First-principles data

TlNbI4Br2 (space group No. 1) | r2SCAN+rVV10 | density ρ: 5.28 g/cm³ | atomization energy per atom: 2.94 eV per atom
Al2WO6(1 1 0) (space group No. 136) | r2SCAN meta-GGA | ionisation energy: 7.77 eV